Ca2Ni7 (R-3m, No. 166) by DFT-r2SCAN → bulk modulus 122 GPa
zinc-blende GaSb (110) (F-43m, No. 216) by DFT-r2SCAN (remark: on (110), next to Ga, at a higher saddle than the lowest, with the bond at 1.30 Å) → transition-state energy for splitting CO2 in r2SCAN 1.95 eV
La2Ir2In (C2/c) by DFT-r2SCAN → formation energy -0.79 eV/atom
ScCu6Si2 (P4/mmm), (111) surface by DFT-r2SCAN → surface energy 1.55 J/m2
BeSO4 (I-4), start: r²SCAN by G0W0 from r2SCAN → least direct gap by G0W0 from r2SCAN 11.17 eV, excess of the least direct gap over the band gap by G0W0 from r2SCAN 0.09 eV
KCaI3 (Cmcm, No. 63) by DFT-r2SCAN → volume 40.7 Å³/atom
Ho3ONSe2 (C2/m), interstitial F by the study of a defect in HSE06 (with r2SCAN's lattice and size correction) (remark: 4f levels left out) → defect's donor level by HSE06, below the conduction-band bottom 2.16 eV, defect's acceptor level by HSE06, above the valence-band top 0.83 eV, defect's deepest level by HSE06, from the nearer band edge 0.83 eV
ZnSnF6 (R-3, No. 148) by r2SCAN+rVV10 → formation energy -2.73 eV/atom
Zr2GaN (P63/mmc) by DFT-HSE06 → formation energy -1.26 eV/atom
InGa2AlO6 (C2/c, No. 15) by r2SCAN+rVV10 → density 5.73 g/cm³, energy above competing phases 43 meV/atom, cohesive energy 5.31 eV/atom
Ag2SnTeS2 (Imm2), neutral Ag vacancy, Ag-rich by r2SCAN+rVV10 → formation energy 0.62 eV
Ca7Ce8Re8CdH48 (F-43m, No. 216) by r2SCAN+U (remark: the magnetic order is undecided) → net magnetic moment 0.11 μB/atom